Crystal; Symmetry; System; Method; Net spin on the atom (in its Voronoi cell) [electrons]
monoclinic zirconia; P21/c, no. 14; S-on-O substitution (S_O), charge -1, spin 1/2, on the O site with 3 Zr at a mean 2.09 Å, about C1 symmetry, nucleus: Zr with 7 O at 2.06 to 2.30 Å, 5.63 Å from the atom with the most spin; DD-PBE0 on HSE06 geometries; 0.005
monoclinic hafnium oxide; -; Sr-on-Hf substitution paired with a W-on-Hf substitution (Sr_Hf–W_Hf), charge -2, spin 1, about C1 symmetry, nucleus: Hf with 7 O at 1.95 to 2.35 Å, 3.43 Å from the atom with the most spin; DD-PBE0 on HSE06 geometries; 0.016
4H-silicon carbide; P63mc, no. 186; Al-on-Si substitution paired with an O-on-C substitution (Al_Si–O_C), 4H polytype, charge 0, spin 1/2, on the hexagonal site of C and the quasi-cubic site of Si, about C1 symmetry, nucleus: Si with 4 C at 1.87 to 1.89 Å, 2.9 Å from the atom with the most spin, the 3rd highest in isotropic coupling's size of 3 such; DD-PBE0 on HSE06 geometries; 0.031
silicon-I; -; monovacancy paired with Li in an interstitial position (Vac_Si–Li_i), charge +1, spin 1, about C3v symmetry, nucleus: Si with 3 Si at 2.32 to 2.35 Å and 1 Li at 2.48 Å, with the most spin, mean of 3 alike; r²SCAN on HSE06 geometries; 0.342